Relaxed structures from a DFT study of Zr at the Σ5 (001) twist grain boundary in bcc Mo

They can include metastable forms and reference structures, such as a clean host or a free molecule. Learned potentials proposed many of the starting structures, and made any amorphous part.

A periodic cell (Mo163Zr), relaxed in r2SCAN with the first 32 atoms held:
164
Lattice="9.9636 0 0 0 9.9636 0 -1.9842 1.9842 26.1971" pbc="T T T"
Mo 8.542 0.077 0
Mo 5.398 1.915 0
Mo 3.56 5.059 0
Mo 0.416 6.897 0
Mo 2.547 2.244 0.391
Mo 6.412 4.729 0.389
Mo 7.529 7.226 0.391
Mo 1.431 9.711 0.389
Mo 3.637 0.346 1.726
Mo 0.344 1.646 1.73
Mo 8.619 5.328 1.726
Mo 5.326 6.629 1.73
Mo 7.367 2.426 1.924
Mo 4.48 3.487 1.946
Mo 1.596 4.55 1.923
Mo 2.384 7.408 1.924
Mo 9.462 8.469 1.946
Mo 6.578 9.532 1.923
Mo 4.986 2.981 24.251
Mo 1.066 5.079 24.274
Mo 3.925 5.868 24.273
Mo 0.004 7.963 24.251
Mo 6.049 10.062 24.274
Mo -1.057 10.85 24.273
Mo 1.845 2.138 24.471
Mo -1.837 3.827 24.467
Mo 6.827 7.12 24.471
Mo 3.145 8.81 24.467
Mo 6.228 4.914 25.808
Mo -1.239 6.03 25.807
Mo 1.246 9.896 25.808
Mo 3.743 11.012 25.807
Mo 8.491 0.504 3.409
Mo 5.459 1.505 3.403
Mo 2.485 2.463 3.393
Mo 9.467 3.496 3.402
Mo 6.482 4.53 3.389
Mo 3.509 5.486 3.41
Mo 0.477 6.487 3.409
Mo 7.47 7.443 3.397
Mo 4.485 8.475 3.398
Mo 1.5 9.512 3.387
Mo 3.489 0.505 4.93
Mo 0.495 1.52 4.941
Mo 8.475 5.485 4.944
Mo 5.481 6.501 4.937
Mo 7.471 2.505 4.975
Mo 4.489 3.506 4.995
Mo 1.501 4.501 4.986
Mo 2.491 7.488 4.985
Mo 9.468 8.482 4.997
Mo 6.482 9.479 4.989
Mo 8.48 0.514 6.547
Mo 5.481 1.514 6.528
Mo 2.494 2.521 6.534
Mo -0.492 3.516 6.536
Mo 6.477 4.508 6.527
Mo 3.495 5.503 6.543
Mo 0.503 6.502 6.54
Mo 7.48 7.491 6.546
Mo 4.491 8.487 6.514
Mo 1.498 9.49 6.519
Mo 0.501 1.517 8.084
Mo 7.485 2.514 8.095
Mo 4.492 3.518 8.142
Mo 1.497 4.523 8.145
Mo 8.478 5.511 8.098
Mo 5.494 6.498 8.082
Mo 2.504 7.503 8.135
Mo 6.479 9.495 8.142
Mo 3.487 10.502 8.058
Mo -0.492 8.483 8.154
Mo 5.497 1.54 9.641
Mo 4.538 8.527 9.594
Mo 1.467 9.534 9.63
Mo 2.491 2.591 9.67
Mo -0.476 3.504 9.67
Mo 6.48 4.508 9.652
Mo 3.504 5.478 9.693
Mo 0.514 6.505 9.668
Mo 7.499 7.54 9.71
Mo 8.449 10.438 9.707
Mo 0.476 1.535 11.134
Mo 5.497 6.469 11.138
Mo 3.382 10.582 11.067
Mo 7.558 2.566 11.165
Mo 8.378 5.409 11.164
Mo 4.67 3.335 11.362
Mo 1.355 4.69 11.379
Zr 2.726 7.772 11.415
Mo -0.287 8.315 11.386
Mo 6.183 9.628 11.425
Mo 8.46 10.205 12.649
Mo 2.399 2.745 12.711
Mo 3.59 5.175 12.723
Mo 7.478 7.723 12.659
Mo -0.463 3.034 13.085
Mo 6.437 4.892 13.09
Mo 1.182 10.015 13.261
Mo 4.918 7.759 13.439
Mo 4.155 10.771 13.435
Mo 6.689 2.032 13.473
Mo -0.767 5.873 13.493
Mo 1.751 6.903 13.606
Mo 4.812 3.059 14.828
Mo -0.142 8.088 14.837
Mo 6.089 9.803 14.845
Mo 1.126 4.762 14.851
Mo 1.925 1.854 15.027
Mo 2.98 8.892 14.961
Mo -0.979 11.016 15.024
Mo 7.957 3.941 15.051
Mo 4.05 5.966 15.095
Mo 6.951 6.854 15.056
Mo 6.922 1.949 16.502
Mo -0.019 2.961 16.519
Mo 2.985 3.931 16.532
Mo 5.991 4.919 16.538
Mo -0.962 5.944 16.515
Mo 1.953 6.934 16.529
Mo 7.958 8.936 16.515
Mo 0.989 9.906 16.524
Mo 4.007 10.903 16.487
Mo 4.971 7.944 16.559
Mo 1.99 1.947 18.1
Mo 4.966 2.946 18.055
Mo 7.966 3.95 18.115
Mo 0.999 4.944 18.06
Mo 3.985 5.945 18.115
Mo 6.972 6.939 18.112
Mo -0.015 7.944 18.055
Mo 2.985 8.932 18.087
Mo 5.981 9.93 18.062
Mo -0.998 10.932 18.091
Mo 6.967 1.965 19.65
Mo -0.004 2.96 19.657
Mo 2.985 3.951 19.659
Mo 5.98 4.95 19.667
Mo -0.996 5.951 19.662
Mo 1.987 6.95 19.652
Mo 4.977 7.945 19.671
Mo 7.967 8.938 19.652
Mo 0.997 9.932 19.665
Mo 3.981 10.929 19.652
Mo 4.981 2.965 21.202
Mo 0.996 4.963 21.21
Mo 3.984 5.952 21.221
Mo -0.002 7.949 21.203
Mo 5.978 9.948 21.211
Mo -0.996 10.935 21.213
Mo 1.983 1.972 21.255
Mo 7.981 3.961 21.26
Mo 6.965 6.955 21.26
Mo 2.999 8.944 21.255
Mo 6.974 1.999 22.784
Mo 0.002 2.973 22.792
Mo 2.993 3.948 22.792
Mo 6.019 4.971 22.805
Mo -1.031 5.958 22.805
Mo 1.991 6.98 22.783
Mo 4.983 7.956 22.795
Mo 7.975 8.932 22.789
Mo 1.037 9.952 22.804
Mo 3.949 10.939 22.801

A periodic cell (Mo163Zr), relaxed in r2SCAN with the first 32 atoms held:
164
Lattice="9.9636 0 0 0 9.9636 0 -1.9842 1.9842 26.1971" pbc="T T T"
Mo 8.542 0.077 0
Mo 5.398 1.915 0
Mo 3.56 5.059 0
Mo 0.416 6.897 0
Mo 2.547 2.244 0.391
Mo 6.412 4.729 0.389
Mo 7.529 7.226 0.391
Mo 1.431 9.711 0.389
Mo 3.637 0.346 1.726
Mo 0.344 1.646 1.73
Mo 8.619 5.328 1.726
Mo 5.326 6.629 1.73
Mo 7.367 2.426 1.924
Mo 4.48 3.487 1.946
Mo 1.596 4.55 1.923
Mo 2.384 7.408 1.924
Mo 9.462 8.469 1.946
Mo 6.578 9.532 1.923
Mo 4.986 2.981 24.251
Mo 1.066 5.079 24.274
Mo 3.925 5.868 24.273
Mo 0.004 7.963 24.251
Mo 6.049 10.062 24.274
Mo -1.057 10.85 24.273
Mo 1.845 2.138 24.471
Mo -1.837 3.827 24.467
Mo 6.827 7.12 24.471
Mo 3.145 8.81 24.467
Mo 6.228 4.914 25.808
Mo -1.239 6.03 25.807
Mo 1.246 9.896 25.808
Mo 3.743 11.012 25.807
Mo 8.488 0.494 3.415
Mo 5.456 1.497 3.408
Mo 2.483 2.453 3.397
Mo 9.464 3.486 3.405
Mo 6.481 4.522 3.391
Mo 3.507 5.476 3.412
Mo 0.475 6.48 3.41
Mo 7.465 7.436 3.394
Mo 4.48 8.467 3.404
Mo 1.497 9.504 3.392
Mo 3.487 0.489 4.943
Mo 0.494 1.504 4.947
Mo 8.47 5.468 4.947
Mo 5.476 6.486 4.939
Mo 7.468 2.489 4.983
Mo 4.481 3.486 4.998
Mo 1.497 4.482 4.992
Mo 2.486 7.473 4.986
Mo 9.466 8.467 4.999
Mo 6.482 9.464 4.991
Mo 8.473 0.497 6.548
Mo 5.476 1.494 6.543
Mo 2.488 2.487 6.54
Mo -0.493 3.484 6.535
Mo 6.478 4.486 6.532
Mo 3.487 5.47 6.548
Mo 7.474 7.477 6.54
Mo 4.481 8.468 6.537
Mo 1.488 9.47 6.529
Mo 0.494 6.476 6.554
Mo 0.496 1.494 8.125
Mo 7.472 2.491 8.103
Mo 4.475 3.477 8.147
Mo 8.469 5.472 8.104
Mo 5.477 6.476 8.084
Mo 2.488 7.48 8.111
Mo 6.485 9.473 8.145
Mo 3.484 10.46 8.096
Mo 1.492 4.496 8.151
Mo -0.495 8.453 8.152
Mo 5.48 1.493 9.662
Mo 2.514 2.526 9.682
Mo -0.493 3.506 9.665
Mo 6.453 4.495 9.664
Mo 3.482 5.445 9.694
Mo 0.498 6.476 9.692
Mo 7.479 7.503 9.69
Mo 4.508 8.455 9.67
Mo 1.49 9.444 9.661
Mo 8.446 10.422 9.686
Mo 5.481 6.475 11.135
Mo 7.535 2.562 11.177
Mo 8.372 5.442 11.165
Mo 2.587 7.505 11.162
Mo 3.426 10.387 11.178
Zr 0.499 1.493 11.331
Mo 4.652 3.337 11.351
Mo 1.357 4.627 11.39
Mo -0.359 8.322 11.388
Mo 6.311 9.613 11.354
Mo 3.597 5.25 12.711
Mo 7.366 7.699 12.708
Mo 2.554 2.762 12.757
Mo 8.41 10.186 12.761
Mo -0.62 3.341 12.999
Mo 1.617 9.604 12.998
Mo 6.405 4.933 13.118
Mo 4.553 8.019 13.108
Mo 6.695 2.085 13.524
Mo -0.754 5.983 13.52
Mo 1.755 6.967 13.519
Mo 4.269 10.862 13.526
Mo 4.783 3.176 14.821
Mo 1.137 4.797 14.831
Mo -0.136 8.15 14.835
Mo 6.184 9.766 14.815
Mo 1.901 1.862 14.985
Mo 4.063 6.069 15.044
Mo 6.903 6.877 15.044
Mo -0.901 11.083 14.987
Mo 7.943 3.999 15.076
Mo 3.023 8.948 15.077
Mo 6.938 1.979 16.49
Mo -0.003 3.006 16.512
Mo 2.982 3.973 16.523
Mo 5.977 4.961 16.544
Mo -0.952 5.992 16.504
Mo 1.955 6.954 16.5
Mo 4.989 7.985 16.54
Mo 7.984 8.973 16.524
Mo 1.006 9.941 16.517
Mo 4.026 10.966 16.494
Mo 4.97 2.986 18.042
Mo -0.003 7.973 18.048
Mo 5.993 9.961 18.045
Mo 1.993 1.98 18.084
Mo 7.974 3.98 18.111
Mo 1.004 4.973 18.051
Mo 3.986 5.976 18.099
Mo 6.98 6.966 18.106
Mo 2.993 8.962 18.111
Mo -0.991 10.962 18.077
Mo 6.972 1.991 19.64
Mo 1.993 6.972 19.644
Mo 3.991 10.955 19.648
Mo 0.001 2.986 19.652
Mo 2.991 3.975 19.651
Mo 5.982 4.973 19.667
Mo -0.993 5.974 19.653
Mo 4.987 7.97 19.662
Mo 7.977 8.963 19.651
Mo 1.005 9.957 19.657
Mo 1.986 1.989 21.248
Mo 4.985 2.984 21.197
Mo 0.998 4.981 21.205
Mo 3.986 5.969 21.216
Mo 0.005 7.968 21.198
Mo 5.981 9.964 21.204
Mo -0.994 10.951 21.209
Mo 7.986 3.976 21.257
Mo 6.97 6.971 21.256
Mo 3.003 8.96 21.258
Mo 6.976 2.007 22.78
Mo 0.004 2.983 22.789
Mo 2.995 3.957 22.787
Mo 6.019 4.98 22.804
Mo -1.031 5.967 22.799
Mo 1.994 6.989 22.782
Mo 4.987 7.966 22.793
Mo 7.978 8.94 22.786
Mo 1.037 9.964 22.8
Mo 3.952 10.948 22.798

A slab (Mo163Zr), relaxed in r2SCAN with the first 32 atoms held:
164
Lattice="9.9636 0 0 0 9.9636 0 0 0 38.3" pbc="T T F"
Mo 6.091 0.108 15.738
Mo 8.925 0.887 15.743
Mo 5.013 2.987 15.703
Mo 1.109 5.09 15.738
Mo 3.943 5.869 15.743
Mo 0.031 7.969 15.703
Mo 1.841 2.189 15.95
Mo 8.189 3.787 15.952
Mo 6.823 7.171 15.95
Mo 3.207 8.769 15.952
Mo 3.747 1.057 17.239
Mo 6.282 4.921 17.241
Mo 8.729 6.039 17.239
Mo 1.3 9.903 17.241
Mo 6.525 2.136 17.725
Mo 3.495 3.86 17.706
Mo 1.543 7.118 17.725
Mo 8.477 8.842 17.706
Mo 9.441 1.721 18.032
Mo 0.591 4.265 18.031
Mo 4.458 6.703 18.032
Mo 5.572 9.247 18.031
Mo 1.653 2.368 19.405
Mo 8.374 3.621 19.4
Mo 6.635 7.35 19.405
Mo 3.392 8.603 19.4
Mo 7.506 0.505 19.589
Mo 4.61 1.551 19.585
Mo 5.417 4.436 19.588
Mo 2.524 5.487 19.589
Mo 9.592 6.533 19.585
Mo 0.435 9.418 19.588
Zr 3.011 8.918 6.158
Mo 6.08 0.265 6.503
Mo 8.871 0.793 6.507
Mo 2.17 2.2 6.51
Mo 4.896 2.736 6.489
Mo 8.124 4.192 6.501
Mo 0.914 4.761 6.499
Mo 4.119 6.14 6.537
Mo 6.91 6.751 6.506
Mo 0.126 8.138 6.533
Mo 1.018 0.01 7.946
Mo 7.031 2.007 7.947
Mo 0.028 2.978 7.939
Mo 3.029 3.995 7.947
Mo 6.009 4.959 7.949
Mo 8.995 5.985 7.948
Mo 2.014 6.955 7.936
Mo 5.032 7.959 7.947
Mo 7.996 8.946 7.934
Mo 4.014 0.983 7.992
Mo 9.012 0.977 9.536
Mo 5.011 2.974 9.532
Mo 8.012 3.989 9.55
Mo 1.036 4.999 9.524
Mo 4.021 5.976 9.545
Mo 6.995 6.967 9.55
Mo 0.037 7.97 9.539
Mo 3.018 8.958 9.511
Mo 6.02 9.961 9.541
Mo 2.02 2.001 9.556
Mo 4.011 0.991 11.127
Mo 7.002 1.993 11.102
Mo 0.032 2.977 11.104
Mo 3.024 3.981 11.102
Mo 6.014 4.983 11.113
Mo 9.003 5.977 11.113
Mo 2.028 6.978 11.106
Mo 5.014 7.968 11.105
Mo 8.008 8.959 11.095
Mo 1.036 9.955 11.113
Mo 6.012 0.009 12.673
Mo 9.005 0.985 12.67
Mo 2.017 1.997 12.722
Mo 5.015 2.983 12.663
Mo 8.016 3.981 12.722
Mo 1.028 4.992 12.666
Mo 4.022 5.967 12.676
Mo 6.995 6.976 12.718
Mo 0.034 7.973 12.665
Mo 3.033 8.959 12.716
Mo 7.005 2.011 14.234
Mo 0.032 2.987 14.228
Mo 3.025 3.964 14.232
Mo 2.024 6.993 14.232
Mo 5.015 7.969 14.225
Mo 8.008 8.946 14.231
Mo 1.071 0.007 14.263
Mo 3.978 0.986 14.266
Mo 6.055 4.992 14.262
Mo 8.96 5.964 14.263
Mo 2.522 0.504 21.051
Mo 9.501 1.537 21.054
Mo 6.526 2.494 21.066
Mo 3.499 3.496 21.064
Mo 0.528 4.455 21.055
Mo 7.504 5.486 21.051
Mo 4.519 6.518 21.055
Mo 1.545 7.476 21.066
Mo 8.481 8.478 21.064
Mo 5.51 9.437 21.055
Mo 1.528 2.488 22.621
Mo 8.499 3.503 22.622
Mo 6.51 7.47 22.621
Mo 3.518 8.485 22.622
Mo 7.503 0.505 22.658
Mo 4.517 1.502 22.658
Mo 5.509 4.49 22.658
Mo 2.521 5.487 22.658
Mo 9.499 6.484 22.658
Mo 0.527 9.472 22.658
Mo 2.521 0.503 24.197
Mo 9.497 1.507 24.197
Mo 6.511 2.498 24.196
Mo 3.518 3.492 24.203
Mo 0.531 4.49 24.196
Mo 7.503 5.485 24.197
Mo 4.515 6.489 24.197
Mo 1.529 7.48 24.196
Mo 8.499 8.473 24.203
Mo 5.513 9.472 24.196
Mo 7.502 0.509 25.804
Mo 4.522 1.504 25.803
Mo 1.528 2.498 25.782
Mo 8.497 3.493 25.795
Mo 5.511 4.489 25.802
Mo 2.52 5.49 25.804
Mo 9.504 6.485 25.803
Mo 6.51 7.479 25.782
Mo 3.515 8.475 25.796
Mo 0.53 9.471 25.802
Mo 2.522 0.496 27.344
Mo 9.487 1.503 27.342
Mo 6.509 2.499 27.317
Mo 3.529 3.494 27.345
Mo 0.53 4.502 27.341
Mo 7.503 5.478 27.344
Mo 4.505 6.485 27.342
Mo 1.527 7.48 27.317
Mo 8.511 8.476 27.345
Mo 5.512 9.484 27.341
Mo 1.526 2.498 28.899
Mo 6.508 7.479 28.899
Mo 7.484 0.515 28.982
Mo 4.525 1.523 28.984
Mo 8.492 3.476 28.982
Mo 5.531 4.482 28.982
Mo 2.502 5.497 28.982
Mo 9.507 6.505 28.984
Mo 3.51 8.458 28.983
Mo 0.549 9.464 28.982
Mo 6.509 2.501 30.324
Mo 1.527 7.483 30.324
Mo 2.535 0.637 30.422
Mo 9.627 1.49 30.421
Mo 3.389 3.511 30.423
Mo 0.515 4.363 30.42
Mo 7.517 5.619 30.422
Mo 4.645 6.471 30.421
Mo 8.371 8.492 30.423
Mo 5.497 9.345 30.42
Mo 1.526 2.502 31.805
Mo 6.508 7.484 31.805

A slab (Mo163Zr), relaxed in r2SCAN with the first 32 atoms held:
164
Lattice="9.9636 0 0 0 9.9636 0 0 0 38.3" pbc="T T F"
Mo 6.091 0.108 15.738
Mo 8.925 0.887 15.743
Mo 5.013 2.987 15.703
Mo 1.109 5.09 15.738
Mo 3.943 5.869 15.743
Mo 0.031 7.969 15.703
Mo 1.841 2.189 15.95
Mo 8.189 3.787 15.952
Mo 6.823 7.171 15.95
Mo 3.207 8.769 15.952
Mo 3.747 1.057 17.239
Mo 6.282 4.921 17.241
Mo 8.729 6.039 17.239
Mo 1.3 9.903 17.241
Mo 6.525 2.136 17.725
Mo 3.495 3.86 17.706
Mo 1.543 7.118 17.725
Mo 8.477 8.842 17.706
Mo 9.441 1.721 18.032
Mo 0.591 4.265 18.031
Mo 4.458 6.703 18.032
Mo 5.572 9.247 18.031
Mo 1.653 2.368 19.405
Mo 8.374 3.621 19.4
Mo 6.635 7.35 19.405
Mo 3.392 8.603 19.4
Mo 7.506 0.505 19.589
Mo 4.61 1.551 19.585
Mo 5.417 4.436 19.588
Mo 2.524 5.487 19.589
Mo 9.592 6.533 19.585
Mo 0.435 9.418 19.588
Zr 6.032 0.049 6.153
Mo 8.92 0.823 6.531
Mo 2.124 2.212 6.509
Mo 4.927 2.825 6.539
Mo 8.115 4.206 6.501
Mo 0.906 4.771 6.498
Mo 4.142 6.231 6.49
Mo 6.862 6.768 6.511
Mo 0.171 8.175 6.508
Mo 2.95 8.715 6.51
Mo 1.042 0.021 7.942
Mo 7.023 2.012 7.934
Mo 0.042 2.978 7.943
Mo 3.027 4.009 7.944
Mo 9.009 5.985 7.944
Mo 2.006 6.96 7.947
Mo 8.02 8.956 7.945
Mo 4.006 1.004 7.951
Mo 6.006 4.973 7.95
Mo 5.021 7.982 7.987
Mo 6.02 0.01 9.499
Mo 9.002 0.994 9.543
Mo 5.017 2.987 9.542
Mo 8 3.97 9.536
Mo 1.024 4.981 9.537
Mo 4.025 5.989 9.537
Mo 0.027 7.985 9.533
Mo 2.042 2 9.55
Mo 7.016 6.967 9.556
Mo 3.018 8.971 9.554
Mo 1.034 0.005 11.109
Mo 4.019 0.996 11.117
Mo 7.005 1.993 11.104
Mo 0.028 2.991 11.101
Mo 3.027 3.979 11.101
Mo 6.018 4.98 11.113
Mo 9.001 5.989 11.114
Mo 2.031 6.979 11.105
Mo 5.02 7.973 11.116
Mo 8.005 8.971 11.102
Mo 6.011 0.01 12.667
Mo 9.004 0.984 12.675
Mo 2.021 1.999 12.719
Mo 5.016 2.99 12.666
Mo 8.015 3.979 12.713
Mo 1.028 4.99 12.676
Mo 4.022 5.973 12.673
Mo 6.998 6.976 12.72
Mo 0.032 7.973 12.662
Mo 3.032 8.962 12.722
Mo 7.007 2.013 14.232
Mo 0.034 2.991 14.226
Mo 3.024 3.965 14.233
Mo 2.026 6.996 14.235
Mo 5.016 7.972 14.229
Mo 8.008 8.948 14.231
Mo 1.071 0.01 14.264
Mo 3.98 0.989 14.263
Mo 6.055 4.991 14.262
Mo 8.96 5.968 14.263
Mo 2.522 0.504 21.051
Mo 9.5 1.537 21.054
Mo 6.526 2.494 21.066
Mo 3.499 3.496 21.064
Mo 0.528 4.455 21.055
Mo 7.504 5.486 21.051
Mo 4.519 6.518 21.055
Mo 1.544 7.475 21.066
Mo 8.481 8.478 21.064
Mo 5.51 9.436 21.054
Mo 1.528 2.488 22.621
Mo 8.499 3.503 22.622
Mo 6.509 7.469 22.621
Mo 3.517 8.484 22.622
Mo 7.503 0.505 22.658
Mo 4.517 1.502 22.658
Mo 5.508 4.49 22.658
Mo 2.521 5.486 22.658
Mo 9.499 6.484 22.658
Mo 0.527 9.472 22.658
Mo 2.52 0.502 24.197
Mo 9.496 1.506 24.197
Mo 6.511 2.498 24.196
Mo 3.517 3.491 24.203
Mo 0.53 4.489 24.196
Mo 7.502 5.484 24.197
Mo 4.514 6.488 24.197
Mo 1.529 7.479 24.196
Mo 8.499 8.473 24.203
Mo 5.512 9.471 24.196
Mo 7.501 0.508 25.804
Mo 4.521 1.503 25.803
Mo 1.527 2.497 25.782
Mo 8.496 3.492 25.796
Mo 5.511 4.488 25.803
Mo 2.519 5.489 25.804
Mo 9.503 6.484 25.803
Mo 6.509 7.479 25.782
Mo 3.514 8.474 25.796
Mo 0.529 9.47 25.803
Mo 2.521 0.495 27.345
Mo 9.486 1.502 27.342
Mo 6.508 2.497 27.317
Mo 3.528 3.492 27.345
Mo 0.529 4.501 27.341
Mo 7.502 5.476 27.345
Mo 4.504 6.483 27.342
Mo 1.526 7.479 27.317
Mo 8.51 8.474 27.345
Mo 5.511 9.482 27.341
Mo 1.525 2.496 28.9
Mo 6.507 7.478 28.9
Mo 7.483 0.514 28.982
Mo 4.524 1.522 28.984
Mo 8.492 3.475 28.983
Mo 5.53 4.481 28.982
Mo 2.501 5.495 28.982
Mo 9.506 6.504 28.984
Mo 3.51 8.457 28.983
Mo 0.549 9.463 28.983
Mo 6.508 2.499 30.324
Mo 1.528 7.481 30.324
Mo 2.536 0.634 30.422
Mo 9.624 1.487 30.421
Mo 3.386 3.508 30.424
Mo 0.515 4.361 30.42
Mo 7.517 5.617 30.422
Mo 4.642 6.47 30.421
Mo 8.368 8.491 30.424
Mo 5.497 9.343 30.42
Mo 1.524 2.498 31.806
Mo 6.506 7.481 31.806

A slab (Mo163Zr), relaxed in r2SCAN with the first 32 atoms held:
164
Lattice="9.9636 0 0 0 9.9636 0 0 0 38.3" pbc="T T F"
Mo 6.091 0.108 15.738
Mo 8.925 0.887 15.743
Mo 5.013 2.987 15.703
Mo 1.109 5.09 15.738
Mo 3.943 5.869 15.743
Mo 0.031 7.969 15.703
Mo 1.841 2.189 15.95
Mo 8.189 3.787 15.952
Mo 6.823 7.171 15.95
Mo 3.207 8.769 15.952
Mo 3.747 1.057 17.239
Mo 6.282 4.921 17.241
Mo 8.729 6.039 17.239
Mo 1.3 9.903 17.241
Mo 6.525 2.136 17.725
Mo 3.495 3.86 17.706
Mo 1.543 7.118 17.725
Mo 8.477 8.842 17.706
Mo 9.441 1.721 18.032
Mo 0.591 4.265 18.031
Mo 4.458 6.703 18.032
Mo 5.572 9.247 18.031
Mo 1.653 2.368 19.405
Mo 8.374 3.621 19.4
Mo 6.635 7.35 19.405
Mo 3.392 8.603 19.4
Mo 7.506 0.505 19.589
Mo 4.61 1.551 19.585
Mo 5.417 4.436 19.588
Mo 2.524 5.487 19.589
Mo 9.592 6.533 19.585
Mo 0.435 9.418 19.588
Zr 1.976 2.007 6.157
Mo 5.755 0.114 6.489
Mo 9.167 0.909 6.538
Mo 5.23 2.842 6.505
Mo 7.779 4.094 6.5
Mo 1.187 4.894 6.536
Mo 3.826 6.122 6.51
Mo 7.216 6.857 6.5
Mo 9.767 8.068 6.507
Mo 3.283 8.904 6.508
Mo 7.02 1.988 7.945
Mo 0.014 3.006 7.932
Mo 3.031 4 7.944
Mo 6.002 4.99 7.943
Mo 9.011 5.984 7.948
Mo 2.006 6.985 7.936
Mo 7.979 8.972 7.946
Mo 4.009 1.002 7.993
Mo 5.028 7.948 7.95
Mo 1.02 9.951 7.953
Mo 5.996 0.008 9.536
Mo 9.003 0.996 9.546
Mo 2.019 2.001 9.511
Mo 5.022 2.998 9.54
Mo 8.02 3.98 9.535
Mo 1.028 4.986 9.545
Mo 4.004 5.967 9.54
Mo 7.012 6.97 9.55
Mo 0.027 7.987 9.535
Mo 3.017 8.961 9.555
Mo 1.034 0.004 11.116
Mo 4.011 1.002 11.126
Mo 7.006 1.998 11.101
Mo 0.033 2.987 11.104
Mo 3.016 3.982 11.103
Mo 6.003 4.984 11.115
Mo 8.994 5.975 11.114
Mo 2.019 6.977 11.097
Mo 5.013 7.978 11.104
Mo 8.009 8.968 11.102
Mo 6.005 0.011 12.671
Mo 9.003 0.987 12.675
Mo 2.014 1.997 12.715
Mo 5.017 2.989 12.666
Mo 8.016 3.981 12.713
Mo 1.031 4.991 12.674
Mo 4.018 5.967 12.672
Mo 6.998 6.978 12.722
Mo 0.031 7.976 12.664
Mo 3.034 8.962 12.722
Mo 7.005 2.014 14.232
Mo 0.033 2.992 14.224
Mo 3.025 3.966 14.231
Mo 2.023 6.995 14.231
Mo 5.015 7.971 14.227
Mo 8.008 8.946 14.233
Mo 1.069 0.011 14.263
Mo 3.978 0.986 14.266
Mo 6.052 4.992 14.266
Mo 8.955 5.969 14.265
Mo 2.523 0.504 21.051
Mo 9.501 1.536 21.055
Mo 6.526 2.494 21.066
Mo 3.5 3.496 21.064
Mo 0.528 4.455 21.055
Mo 7.504 5.486 21.051
Mo 4.519 6.518 21.055
Mo 1.545 7.475 21.066
Mo 8.482 8.478 21.064
Mo 5.511 9.437 21.054
Mo 1.528 2.488 22.621
Mo 8.5 3.503 22.622
Mo 6.51 7.47 22.621
Mo 3.518 8.485 22.622
Mo 7.503 0.505 22.658
Mo 4.518 1.502 22.658
Mo 5.509 4.49 22.658
Mo 2.522 5.486 22.658
Mo 9.499 6.484 22.658
Mo 0.527 9.472 22.658
Mo 2.521 0.503 24.197
Mo 9.497 1.506 24.197
Mo 6.512 2.498 24.196
Mo 3.518 3.491 24.203
Mo 0.531 4.489 24.196
Mo 7.503 5.485 24.197
Mo 4.515 6.488 24.197
Mo 1.53 7.479 24.196
Mo 8.5 8.473 24.203
Mo 5.513 9.471 24.196
Mo 7.502 0.508 25.804
Mo 4.522 1.503 25.803
Mo 1.528 2.497 25.782
Mo 8.497 3.492 25.796
Mo 5.512 4.489 25.802
Mo 2.52 5.49 25.804
Mo 9.504 6.485 25.803
Mo 6.51 7.479 25.782
Mo 3.516 8.474 25.796
Mo 0.53 9.47 25.802
Mo 2.522 0.495 27.344
Mo 9.487 1.502 27.342
Mo 6.509 2.498 27.317
Mo 3.529 3.493 27.345
Mo 0.53 4.501 27.341
Mo 7.503 5.477 27.344
Mo 4.505 6.484 27.342
Mo 1.527 7.479 27.317
Mo 8.511 8.475 27.345
Mo 5.512 9.483 27.341
Mo 1.526 2.496 28.9
Mo 6.508 7.478 28.899
Mo 7.484 0.514 28.982
Mo 4.525 1.522 28.984
Mo 8.493 3.475 28.983
Mo 5.532 4.481 28.982
Mo 2.503 5.496 28.982
Mo 9.507 6.504 28.984
Mo 3.511 8.457 28.983
Mo 0.55 9.463 28.982
Mo 6.51 2.499 30.324
Mo 1.529 7.481 30.324
Mo 2.536 0.635 30.422
Mo 9.625 1.487 30.421
Mo 3.388 3.509 30.424
Mo 0.515 4.362 30.42
Mo 7.517 5.617 30.422
Mo 4.643 6.469 30.421
Mo 8.369 8.49 30.423
Mo 5.497 9.344 30.42
Mo 1.525 2.499 31.805
Mo 6.506 7.481 31.805
